compound & space group & system & theory & remark & result \\
\hline
O-precovered Ru(0001) (0.25 ML, hcp sites, 2×2) & - & O atom (bonded to C, and to Ru of the surface) of intact adsorbed COS, adsorption density 0.99 nm⁻² & r2SCAN on r2SCAN+rVV10 geometries & partly dissociated, with a bond stretched by over 18%; at best metastable, as a reacted form is lower & net Bader charge of the oxygen atom in the ground state -1.10 e; atoms-in-molecules (AIM) charge on O with the core vacancy present and its charge counted -0.73 e; adsorbate Bader electron gain in the core-hole state (overstates charge transfer) 0.81 \\
dried amorphous SiO₂ surface with strained, exposed Si and a free OH density of 1.4 nm⁻² & - & surface O atom (bonded to Si, and to C of the adsorbate; 1.8 Å below the adsorbate-free surface's top heavy atom) beside reacted CO (inserted into a surface Si-O bond), adsorption density 0.69 nm⁻² & r2SCAN on r2SCAN+rVV10 geometries & one small patch, and a learned potential made the glass; the surface is metastable, as it has a lower form; other products may be lower & net Bader charge of the oxygen atom in the ground state -1.39 e; atoms-in-molecules (AIM) charge on O with the core vacancy present and its charge counted -0.80 e \\
bare C54-TiSi2(001) & - & O atom (bonded to Mo, and to Si and Ti of the surface) of intact adsorbed MoO2Cl2, coverage 0.64 per nm² & r2SCAN on r2SCAN+rVV10 geometries & the thin slab distorts; the surface is metastable, as it has a lower form; partly dissociated, with a bond stretched by over 18%; at best metastable, as a reacted form is lower & net Bader charge of the oxygen atom in the ground state -1.39 e; atoms-in-molecules (AIM) charge on O with the core vacancy present and its charge counted -0.90 e; adsorbate Bader electron gain in the core-hole state (overstates charge transfer) 0.63 \\
clean (100) surface of silicon with p(2×2) ordering of buckled dimers & - & O atom (bonded to C; 4.1 Å above the adsorbate-free surface's top heavy atom) of intact adsorbed W(CO)6, adsorption density 0.85 nm⁻² & r2SCAN on r2SCAN+rVV10 geometries & at best metastable, as a reacted form is lower; less sure, as electrons probably drifted into a level that the hole pulls down & atoms-in-molecules (AIM) charge on O with the core vacancy present and its charge counted -0.69 e; adsorbate Bader electron gain in the core-hole state (overstates charge transfer) 0.34 \\
bare CoSi2(111), ending in a Si-Co-Si trilayer & - & O atom (in C3H5O; bonded to C, and to Si of the surface) of reacted EtCOOH (split into C3H5O (on Co and Si) and OH (on Si)), coverage 0.91 per nm² & r2SCAN on r2SCAN+rVV10 geometries & other products may be lower & net Bader charge of the oxygen atom in the ground state -1.33 e; atoms-in-molecules (AIM) charge on O with the core vacancy present and its charge counted -0.83 e; adsorbate Bader electron gain in the core-hole state (overstates charge transfer) 0.71 \\
ordered Hf₀.₅Zr₀.₅O₂ & Pc, #7 & pair made of a F substitutional on O and an Al substitutional on Hf, polar orthorhombic phase, alternating Hf/Zr (001) layers, charge state 0, O site coordinated by 2 Hf (2.04–2.13 Å) and 1 Zr (2.17 Å) & r2SCAN & - & Bader charge on a single O atom at 2.9 Å from the defect centre, the higher of 2 distinct values there -1.31 e; net atomic charge from Bader analysis for one Zr atom 3.2 Å from the center of the defect 2.67 e; net atomic charge from Bader analysis for one Hf atom 3.2 Å from the center of the defect 2.65 e; net atomic charge from Bader analysis for one O atom 3.2 Å from the center of the defect -1.31 e; net atomic charge from Bader analysis for one O atom 3.3 Å from the center of the defect -1.32 e; net atomic charge from Bader analysis for one O atom 3.4 Å from the center of the defect -1.34 e \\
Mo(110) surface with a 1/2 ML (2×1) oxygen overlayer in threefold sites & - & O atom (bonded to H and C; donating an H bond to O) of intact adsorbed CF3COOH, adsorption density 0.89 nm⁻² & r2SCAN on r2SCAN+rVV10 geometries & at best metastable, as a reacted form is lower & net Bader charge of the oxygen atom in the ground state -1.19 e; atoms-in-molecules (AIM) charge on O with the core vacancy present and its charge counted -0.73 e; adsorbate Bader electron gain in the core-hole state (overstates charge transfer) 0.75 \\
non-crystalline InGaZnO₄ carrying 6.9 OH per nm² of surface & - & surface O atom (bonded to Zn and Ga, and to B of the adsorbate; 0.5 Å below the adsorbate-free surface's top heavy atom) beside reacted B2H6 (split into B2H5 (on O) and H (on Ga)), adsorption density 0.86 nm⁻² & r2SCAN on r2SCAN+rVV10 geometries & one small patch, and a learned potential made the glass; the surface is metastable, as it has a lower form; other products may be lower & net Bader charge of the oxygen atom in the ground state -1.47 e; atoms-in-molecules (AIM) charge on O with the core vacancy present and its charge counted -0.88 e \\